Calculated properties

cubic InP(110) with a rhombohedral KPrS₂(101̄4) overlayer was studied in r2SCAN+rVV10 with HSE06 band edges (remark: 4f levels left out), where its barrier height for holes going from KPrS₂ to InP equals -1.11 eV and its barrier height for electrons going from InP to KPrS₂ equals 0.580 eV. Within HSE06 + spin-orbit coupling, the junction between InAlN (In content 12.5%) and AlGaN (Al content 75%) grown on AlN(0001) is found to have a barrier height for electrons going from In₀.₁₂₅Al₀.₈₇₅N to Al₀.₇₅Ga₀.₂₅N of 0.367 eV, a computed bandgap of In₀.₁₂₅Al₀.₈₇₅N of 4.46 eV and a computed bandgap of Al₀.₇₅Ga₀.₂₅N of 5.04 eV. a rutile IrO₂(110)/tetragonal CdZnTe₂(001) [zincblende (100)] Schottky contact was studied in r2SCAN+rVV10 with HSE06 band edges (remark: this method failed a lab check: a barrier's change between two metals on one substrate), where its n-type SBH equals 0.185 eV and its p-type SBH equals 1.34 eV. Pm-3m PrCd(110) on F-43m AlSb(110) was studied in r2SCAN+rVV10 with HSE06 band edges (remark: this method failed a lab check: a barrier's change between two metals on one substrate; 4f levels left out), where its n-type SBH equals 0.782 eV and its p-type SBH equals 0.772 eV.